Computed values

YZrSbO6 (space group P-31m) by DFT (LDA) -> electron effective mass m* 0.56 m₀
Ruddlesden-Popper strontium orthotitanate (space group I4/mmm), uniaxial strain ε = +4.5% along [110] by PBEsol+U (remark: doubtful) -> electron effective mass m* 0.71 m₀
Rb<sub>2</sub>CsNbO<sub>4</sub> (space group Ama2) by vdW-DF2 -> electron effective mass m* 0.55 m₀
SrLaInO4 (space group I4mm) by TPSS (remark: doubtful) -> electron effective mass m* 0.38 m₀
Ge4SO7 (space group R3) by DFT (PBEsol) -> electron effective mass m* 0.38 m₀
ZrSO (space group Pnma) by rVV10 (remark: doubtful) -> electron effective mass m* 2.98 m₀
C<sub>10</sub>H<sub>2</sub>I<sub>2</sub>O<sub>2</sub>S<sub>2</sub> (space group P2<sub>1</sub>/c), pressurized to 3 GPa by r2SCAN+D4 -> electron effective mass m* 2.22 m₀
GeHBr3 (space group P63) by HSE06+D3(BJ) -> electron effective mass m* 0.82 m₀
orthorhombic lanthanum indate, +2.4% equibiaxial strain in (001) by DFT (PBEsol) -> electron effective mass m* 0.46 m₀
C<sub>6</sub>HCl<sub>2</sub>N<sub>3</sub>O<sub>6</sub> (space group C2), pressurized to 1.5 GPa by TASK (remark: doubtful) -> electron effective mass m* 4.81 m₀
Li<sub>2</sub>MgCdBi<sub>2</sub> (space group P-4m2) by hybrid DFT (HSE06) -> electron effective mass m* 0.02 m₀
MnF<sub>2</sub> (manganese difluoride) (space group P4/nbm) by DFT (PBEsol) -> electron effective mass m* 0.54 m₀
SnGa<sub>4</sub>Te<sub>7</sub> (space group Pc) by DFT (PBEsol) -> electron effective mass m* 0.30 m₀
Sn<sub>6</sub>H<sub>16</sub>O<sub>4</sub>P<sub>2</sub> (space group P-1) by DFT (LDA) -> electron effective mass m* 0.51 m₀
AlB<sub>4</sub>N<sub>3</sub>P<sub>2</sub> (space group Fmm2) by GFN1-xTB (tight binding) -> electron effective mass m* 0.53 m₀
K<sub>7</sub>NaO<sub>4</sub> (space group Imm2) by r2SCAN+rVV10 -> electron effective mass m* 0.40 m₀
Lu<sub>2</sub>Pt<sub>2</sub>O<sub>7</sub> (space group Fd-3m), -1.2% equibiaxial strain in (111) by DFT (PBEsol) -> electron effective mass m* 1.13 m₀
CaAl2Te4 (space group I422), +3% biaxial strain in the (110) plane by DFT (r2SCAN) -> electron effective mass m* 0.32 m₀
AgCdPS<sub>4</sub> (space group I-4), cell parameters taken from NaCdPS<sub>4</sub> by TASK -> electron effective mass m* 0.32 m₀
Li3SbO4 (space group C2/m) by hybrid DFT (HSE06) -> electron effective mass m* 0.45 m₀
Cs<sub>2</sub>TlAs (space group Amm2) by DFT (PBEsol) -> electron effective mass m* 0.54 m₀
NaCrTe<sub>2</sub> (space group P-3m1) by DFT (PBEsol) (remark: doubtful: the gap is so narrow that the bands may be inverted) -> electron effective mass m* 0.31 m₀
Na<sub>2</sub>I<sub>3</sub>Br (space group C2/m) by DFT (PBEsol) -> electron effective mass m* 0.36 m₀
Sr<sub>2</sub>ZrPtO<sub>6</sub> (space group I4/m) by DFT (r2SCAN) (remark: doubtful) -> electron effective mass m* 0.43 m₀